DFT results

Al/Ni-terminated NiAl(110) with adsorbed CH3OH
functional: rev-vdW-DF2
remark: this method missed its lab check on binding energies
adsorption free energy in the harmonic approximation at 200 °C and 10 Pa: 0.45 eV
adsorption free energy in the harmonic approximation at 300 °C and 10 Pa: 0.68 eV
adsorption free energy in the harmonic approximation at 400 °C and 10 Pa: 0.90 eV

the gas-phase reaction Si(NEtMe)4 + HF → SiF(NEtMe)3 + HNEtMe
functional: transition-state theory on ωB97M(2)//PBE0-D3(BJ)
remark: not checked against measurements; the barrier from the reactants' complex may be much higher
log10 of the pseudo-first-order rate constant in s⁻¹ at 100 Pa of co-reactant and 200 °C: -2.2
log10 of the pseudo-first-order rate constant in s⁻¹ at 100 Pa of co-reactant and 300 °C: -1.5
log10 of the pseudo-first-order rate constant in s⁻¹ at 100 Pa of co-reactant and 400 °C: -1.0

single hydrogen atom adsorbed on a suspended InSe monolayer
functional: rev-vdW-DF2
remark: the same atoms are lower as another defect; not checked against measurements
formation enthalpy of the neutral defect with respect to H2(g): 1.54 eV

HfCp2Me2 adsorbed on β-Si3N4(0001) with 6.0 NH2 and 6.0 NH per nm², molecularly adsorbed at 0.67 per nm²
functional: r2SCAN+rVV10
energy cost of deforming the surface to its adsorbed geometry: 0.02 eV
energy cost of distorting the adsorbate from its free geometry to its adsorbed geometry: 0.06 eV
interaction energy between the deformed adsorbate and the deformed surface: -0.77 eV
nonlocal dispersion contribution to the adsorption energy: -0.48 eV

Cl* on Si-terminated NiSi2(111), Cl coverage 2.0 atoms/nm², lowest-energy site
functional: r2SCAN+rVV10 on rescaled rev-vdW-DF2 geometries
remark: the same calculation in rev-vdW-DF2 missed its lab check on pure metals
adsorption energy (Cl taken from gaseous HCl minus ½ H2, negative if exothermic): -1.41 eV

hydroxylated α-cristobalite SiO2(101) with 4.9 single silanols per nm², reaction O-Mo(NMe2)3* → O-Mo(NMe2)(NMeCH2)* + HNMe2 (hydrogen transfer between ligands; following O-H* + Mo(NMe2)4 → O-Mo(NMe2)3* + HNMe2; the grafted Mo is bonded to one O of the surface), 1.63 nm² surface cell
functional: r2SCAN+rVV10
remark: not checked against measurements
reaction energy to the separated products: 1.36 eV
reaction energy with products still adsorbed: 0.55 eV
desorption energy E_des (gaseous product): 0.81 eV

4H-SiC (P63mc), Co on Si's site, on the hexagonal site of Si, net spin 1 μB at charge 0 and 2 μB at charge -1, in a metastable form at charge -1
functional: DFT-r2SCAN
remark: such values missed their lab check
PL band width W(0 K) for electron capture by the 0 state: 0.37 eV
PL FWHM (0 K, hole capture, initial charge -1): 0.35 eV

In-Ga-Zn oxide (amorphous, 3:1:1 metal atomic ratio), Ga atom (neighbours O at 1.85, 1.85 and 1.86 Å; H at 1.59 Å; nearest metal Ga at 3.22 Å; 1.59 Å from the defect) at an O vacancy holding one H (charge +1; as H on metal; the missing O was bonded to 2 In, 1 Ga and 1 Zn; nearest metals Ga at 1.9 Å, In at 2.4 Å, In at 2.5 Å, Zn at 2.6 Å and In at 3.4 Å)
functional: HSE06 ΔSCF on r2SCAN geometries
remark: not checked against measurements; a learned potential made the glass; without the cell's charged background, about 0.2 eV higher per unit of positive charge
core-electron binding energy shift ΔCEBE of Ga 2p from the Ga mean in the defect-free film: 0.01 eV

clean (100) surface of TiN, tricarbonyl(2,3-dimethylbutadiene)ruthenium adsorbed on a full inhibitor layer of aniline (bound by aniline → C6H6N* + ½ H2; 4.5 per nm²), 10 Pa gas pressure, 1.78 nm² cell
functional: transition-state theory on optB88-vdW//r2SCAN+rVV10
remark: not checked against measurements; its electronic state is in doubt; with estimated vibrations
common logarithm of the fraction of sites occupied by the intact molecule at equilibrium at 250 °C, disregarding reactions: -9.8

WS2, S recoil, 2H polytype, bonded to 3 W, 150-atom cell at 0 K, at r2SCAN+rVV10's lattice, kicked about 3° off the line of one of its bonds, away from that neighbour, 98° from pointing at a bonded neighbour, 133° from the c axis, on a line that passes 0.3 Å from the S atom 4.8 Å ahead, one trajectory after a recoil of 9.95 eV
functional: PBEsol on r2SCAN geometries
remark: not checked against measurements
excess potential energy ΔE_pot over the pristine lattice at the trajectory's highest-energy snapshot: 8.48 eV

amorphous In-Zn oxide (In:Zn = 1:5), O atom (bonded to 4 Zn at 1.93 to 2.03 Å), defect-free, quenched sample 2
functional: HSE06 on r2SCAN geometries
remark: such values missed their lab check; a learned potential made the glass
¹⁷O quadrupolar coupling constant C_Q: -2.20 MHz

reaction of HF with GeH3(OH) in water to give H2O and GeH3F, 1 M undissociated species in pure water, implicit solvent only
functional: PBE0-D3(BJ)/SMD//B3LYP-D4
remark: checked against only a few measurements; the continuum hydrates HF too weakly
Gibbs free energy of reaction at 25 °C: -29.4 kJ mol⁻¹

*CH2C(O)CC(C)O + *O → *CHC(O)CC(C)O + *OH on Mo(321)
functional: harmonic transition-state theory on r2SCAN+rVV10//rev-vdW-DF2
remark: the same calculation in rev-vdW-DF2 missed its lab check on barriers
log10 of the forward reaction rate per site in s⁻¹ at unit coverages and 200 °C: 1.0
log10 of the forward reaction rate per site in s⁻¹ at unit coverages and 300 °C: 3.1
log10 of the forward reaction rate per site in s⁻¹ at unit coverages and 400 °C: 4.6
log10 of the backward rate constant in site⁻¹ s⁻¹ at 300 °C and unit coverages: 4.5

O vacancy in a stack of amorphous Al2O3 sandwiched between TiN(001) electrodes, site in the amorphous Al2O3 film with 3 Al bonds, 5.3 Å from the electrode's outermost plane at interface 2, 8.6×10¹³ cm⁻²
functional: DFT-r2SCAN
remark: one site in one model; not checked against measurements
defect formation energy at the electrode Fermi level, referenced to O2 molecules: 6.04 eV
scavenging energy of this site's O into the electrode onto an inner N site, the displaced N moving towards or into the interface (negative if favorable): 6.74 eV
ΔE(O at this site + existing V_N in electrode → O on the N site), negative if downhill: 1.43 eV
ΔE(O: this site → nearer interface), negative if favorable: 1.64 eV

diamond cubic Si (Fd-3m, No. 227), Al_Si–V_Si center, lowest-energy structure on the migration pathway
functional: DFT-r2SCAN
remark: this method missed its lab check
algebraically smallest eigenvalue of Pij, the elastic dipole tensor, in the 0 charge state (positive if the crystal expands): -21.1 eV
second-largest principal component of the elastic dipole tensor for charge state 0 (positive if the defect expands the lattice): -10.4 eV
highest principal component of the elastic dipole tensor, P_max (charge state 0, positive for expansion of the host): -4.6 eV

[WO2(C2HO4)(C2H2O4)(OH)(H2O)] in aqueous solution, distorted octahedral, singlet, ligand bound by 2 carboxyl O, protonated at carboxyl O ×3; ligand, in any protonation state: oxalate
functional: B3LYP-D4/C-PCM with no outer waters
smallest bond length r(W–O) to a ligand carboxyl group: 2.054 Å
d_max(W–O_carboxyl): 2.382 Å
shortest bond length from W to oxo: 1.718 Å
longest bond length from W to oxo: 1.754 Å
bond distance between tungsten and the hydroxyl oxygen: 1.895 Å
length of the W–O(aqua) bond: 2.225 Å

bare W(110), reaction MoCp2H2 → MoH(C5H5)2* + H* (MoCp2H2 = bis(cyclopentadienyl)dihydridomolybdenum) at a full inhibitor layer of butanethiol (bound by BuSH → C4H9* + S* + ½ H2; 2.7 per nm²), less one molecule per cell,, 1.48 nm² cell, gas at 10 Pa
functional: transition-state theory on r2SCAN+rVV10
remark: not checked against measurements; the inhibitors move aside, over an unknown barrier; with estimated vibrations
Arrhenius activation energy of the reaction from the adsorbed state at 250 °C: 0.51 eV
log10 of the pre-exponential factor for the reaction from the adsorbed state in s⁻¹ at 250 °C: 13.1
common logarithm of the forward reaction rate coefficient (per second, from the adsorbed state) at 250 °C: 8.2
log10 of the back-reaction rate constant in s⁻¹ at 250 °C: 5.0
log10 of the reactive sticking coefficient at 250 °C: 0.0

low-density a-InGaZnO4 (ρ = 4.75 g/cm³), O atom (bonded to 1 In and 2 Ga at 1.85 to 2.04 Å), no defects, quench #3
functional: DFT-r2SCAN
remark: such values missed their lab check; a learned potential made the glass
¹⁷O quadrupolar coupling constant C_Q: 5.45 MHz
asymmetry parameter η of the electric field gradient tensor: 0.39

wurtzite AlN with Mg on 12.5% of the cation sites and Si on 12.5% of the cation sites, stress-free, one quasi-random Al36Mg6Si6N48 cell, single domain
functional: DFT-HSE06
remark: not checked against measurements
piezoelectric tensor element e33: 1.49 C m⁻²
piezoelectric tensor element e31: -0.58 C m⁻²
piezoelectric tensor element e15: -0.32 C m⁻²
effective piezoelectric stress coefficient e31,f of a clamped film: -1.04 C m⁻²

Cu interstitial in hydrogenated amorphous silicon carbonitride (a-SiCN:H, 39 at.% H), defect charge +1, ensemble average over cells
functional: RPA on r2SCAN's orbitals
remark: not checked against measurements; the glass is a bond-switching model; from 1 of 4 cells
correction to the r2SCAN migration barrier, 10 Å from the minimum-energy site: -0.06 eV

gaseous GeOBr, name: bromooxogermanium
functional: binary-encounter-Bethe (BEB) theory on Hartree-Fock orbitals with an ωB97M-V threshold
remark: not checked against measurements; its ionization threshold is unsure
rate coefficient for ionization by electron impact (Maxwell–Boltzmann distribution, k_BT_e = 2 eV): 2.2e-16 m³/s
rate coefficient for ionization by electron impact (Maxwell–Boltzmann distribution, k_BT_e = 3 eV): 1.8e-15 m³/s
rate coefficient for ionization by electron impact (Maxwell–Boltzmann distribution, k_BT_e = 5 eV): 1.2e-14 m³/s
rate coefficient for ionization by electron impact (Maxwell–Boltzmann distribution, k_BT_e = 10 eV): 6e-14 m³/s

pseudomorphic V on Au(110), 3 monolayers
functional: r2SCAN+rVV10
WF: 4.03 eV
closest film–substrate contact to Au, first film layer: 2.74 Å
QTAIM (Bader) charge per atom of the first layer: 0.57 e
abs(μ_spin) per atom (Hirshfeld, top layer): 2.18 μB
d-band center of the top layer relative to the Fermi level: 0.86 eV

bare AlN (10-10) substrate, C atom (bonded to 2 C and N) of intact adsorbed aniline, adsorbed at an areal density of 1.08/nm²
functional: r2SCAN on r2SCAN+rVV10 geometries
remark: less sure, as electrons probably drifted into a level that the hole pulls down
final-state partial charge on C from Bader analysis, including the charge of the core hole: -0.89 e
gain in QTAIM electron population of the adsorbate due to the core hole (exaggerates the charge transfer): 0.24

O vacancy holding two H in amorphous In-Zn oxide (In:Zn = 5:1), avg. over sites
functional: HISS
remark: a learned potential made the glass; not checked against measurements; a larger cell would probably lower r2SCAN's barrier at some sites
smallest single-jump barrier from two H on metal atoms to one on a metal and one in an OH group in the 0 charge state: 1.30 eV

gas-phase reaction Si(CH3)3(OC(CH3)(CHC(CH3)(O))) → Si(CH3)3(OH) + CH3C(O)CHCCH2
functional: ωB97M-V//PBE0-D3(BJ)
remark: not checked against measurements
ΔHr(T = 298 K): 124.5 kJ mol⁻¹

rocksalt MgO, In_Mg
functional: DFT-HSE06
remark: a lower state may be missing; a further charge may be stable; this method missed its lab check
maximum stable charge state, q_max: 1 e
lowest stable charge state: -1 e

reaction Ru(chd)(CO)3* → Ru(cyclo[CH2CHCHCHCHCH])(CO)3* + H* on Ru(0001) precovered with 7.5 O per nm², 1.59 nm² cell, chd: 1,3-cyclohexadiene
functional: harmonic transition-state theory on rev-vdW-DF2
remark: this method missed its lab check on clean surfaces' barriers; may be too fast, as any rise to the separated fragments isn't counted
log10 kf(200 °C) in s⁻¹: 3.8
log10 kf(300 °C) in s⁻¹: 5.7
log10 kf(400 °C) in s⁻¹: 7.1
log10 of the reactive sticking coefficient at 300 °C, neglecting site blocking by the layer: 0.0

monoclinic Ga2O3 (C2/m, No. 12), slip on (001) with slip vector [010], interplanar spacing at the slip plane 0.72 Å, lattice parameters b < c < a
functional: DFT-r2SCAN
magnitude of the slip displacement vector: 3.040 Å

cubic CdS (F-43m, No. 216), As_S
functional: DD-RSH-CAM
nearest-neighbour As–Cd distance, charge state 0: 2.58 Å
off-centre displacement of the As atom at charge 0: 0.08 Å
nearest-neighbour As–Cd distance, charge state -1: 2.53 Å
off-centre displacement of the As atom at charge -1: 0.01 Å

monoclinic ZrO2, N_O–H_i center, charge -1, spin 1/2, on the O site with 3 Zr at a mean 2.09 Å, about C1 symmetry, nucleus: Zr with 7 O at 2.05 to 2.30 Å, 5.77 Å from the atom with the most spin
functional: PBEsol on HSE06 geometries
remark: hardly checked against measurements for such a metal; this charge is never the stable one; the orbital term is left out, and may be large; the isotropic part lacks core polarization
anisotropic component (A∥ − A_iso)/2 of the ⁹¹Zr hyperfine tensor: 0.62 MHz

gaseous Hf(C9H13)(C5H5)Cl2 (C9H13 has SMILES CCCCc1ccc[cH-]1), from the crystal with space group Pna21, 4 formula units per primitive cell, hypothetical packing copied from the Zr analogue
functional: rev-vdW-DF2
dipole moment μ: 3.96 D
average Hf-Cl bond distance: 2.401 Å
average Hf-C bond distance: 2.507 Å

solid Ni(C4H10O2PS2)2 (C4H10O2PS2 has SMILES CCOP(=S)([S-])OCC), molecular crystal, space group P21/c, Z = 2 in the primitive cell
functional: PBE0-D4//rev-vdW-DF2
remark: the same calculation in rev-vdW-DF2 missed its lab check on differences between like compounds
sublimation energy excluding zero-point and thermal contributions: 149.1 kJ mol⁻¹
enthalpy of sublimation at 298 K: 145.7 kJ mol⁻¹
D4 contribution to ΔE_sub (static): 160.5 kJ mol⁻¹